Calculated properties

Cd3BeTe4 [I-42m, #121] by DFT (r2SCAN) => density 5.61 g/cm³, energy above competing phases 18 meV/atom, cohesive energy 2.54 eV/atom